First-principles data

Q: What does r2SCAN-D4//PBE0-D3(BJ) give for the gas-phase reaction Al(OiPr)3 → AlH(OiPr)2 + Me2CO (remark: not checked against measurements; the saddle lies below the separated products)?
A: The activation enthalpy at 298 K (one step) is 129.9 kJ/mol.

Q: What does r2SCAN-D4//ωB97X-D3(BJ) give for the homogeneous gas-phase silylation step WOCl₄ + SiHCl₃ → WO(SiCl₃)Cl₃ + HCl (remark: not checked against measurements)?
A: The activation enthalpy at 298 K (from separated reactants, singlet path) is 143.3 kJ/mol.

Q: What does r2SCAN-D4//PBE0-D3(BJ) give for the gas-phase reaction SeH(iPr) → SeH2 + propene (remark: not checked against measurements)?
A: The activation enthalpy at 298 K (one step) is 208.5 kJ/mol.

Task: estimate the r2SCAN-D4//PBE0-D3(BJ) result for the gas-phase reaction ZrBr4 + HF → ZrFBr3 + HBr (remark: not checked against measurements; the barrier from the reactants' complex may be much higher).
Answer: activation enthalpy at 298 K (one step, from separated reactants) -9.0 kJ/mol

Task: estimate the r2SCAN-D4//ωB97X-D3(BJ) result for GeCl₄ + CH₃ → GeCl₃ + CH₃Cl (abstraction, gas phase) (remark: the same calculation in ωB97M-V missed its lab check on activation energies).
Answer: activation enthalpy at 298 K (from separated reactants, doublet path) 51.0 kJ/mol

Task: estimate the CCSD(T)//PBE0-D3(BJ) result for the gas-phase reaction SiH3(OEt) → SiH3(OH) + C2H4 (remark: not checked against measurements).
Answer: activation enthalpy at 298 K (one step) 266.8 kJ/mol

Task: estimate the CCSD(T)//PBE0-D3(BJ) result for the gas-phase reaction P(OEt)3 + H2O → P(OH)(OEt)2 + EtOH (remark: not checked against measurements; the barrier from the reactants' complex may be much higher).
Answer: activation enthalpy at 298 K (one step, from separated reactants) 162.0 kJ/mol

Task: estimate the PBE0-D3(BJ) result for the gas-phase reaction BiH2(NEtMe) → BiH2(NHMe) + C2H4 (remark: not checked against measurements).
Answer: activation enthalpy at 298 K (one step) 236.0 kJ/mol and activation entropy at 298 K and 1 bar (one step) 0 J/(mol K)

Task: estimate the ωB97M-V//PBE0-D3(BJ) result for the gas-phase reaction MoO(OiPr)4 → MoO(OH)(OiPr)3 + propene (remark: not checked against measurements).
Answer: activation enthalpy at 298 K (one step) 217.8 kJ/mol, Gibbs energy of activation at 298 K and 1 bar (one step) 212 kJ/mol, Gibbs energy of activation at 500 K and 1 bar (one step) 209 kJ/mol and Gibbs energy of activation at 700 K and 1 bar (one step) 206 kJ/mol

Q: What does optB88-vdW//PBE0-D3(BJ) give for the gas-phase reaction Al(N(CH3)2)2(CH3O) → AlH(N(CH3)2)(CH3O) + CH3NCH2 (remark: the same calculation in ωB97M-V missed its lab check on main-group barriers)?
A: The activation enthalpy at 298 K (one step) is 154.0 kJ/mol.

Q: What does ωB97M(2)//PBE0-D3(BJ) give for the gas-phase reaction Zn(OtBu)2 + H2O → Zn(OH)(OtBu) + tBuOH (remark: not checked against measurements; the saddle lies below the separated products; the reactants first form a complex; the barrier from the reactants' complex may be much higher)?
A: The activation enthalpy at 298 K (one step, from separated reactants) is -20.2 kJ/mol.

Q: What does PBE0-D3(BJ)//ωB97X-D3(BJ) give for the gas-phase reaction MoH2Cp2 + SiH3NHSiH3 → MoH(N(SiH3)2)Cp2 + H2 (second reactant: a molecular model of an imide bridge; surface modeled: silicon nitride) (remark: not checked against measurements)?
A: The activation enthalpy at 298 K (from separated reactants, singlet path) is 221.1 kJ/mol.